DFT results

formula & space group & case & functional & remark & electron effective mass m* [m0] \\
\hline
RbTe & P-62m & P = 1 GPa & DFT-PBEsol & doubtful: the gap is so narrow that the bands may be inverted & 0.19 \\
C$_3$H$_6$O & P2$_1$/c & - & r2SCAN+rVV10 & - & 3.04 \\
beta-Y$_2$Si$_2$O$_7$ & C2/m & P = 3 GPa & vdW-DF-cx & - & 0.53 \\
C$_{12}$H$_8$N$_2$O$_4$ & P-1 & P = 1 GPa & rVV10 & - & 0.92 \\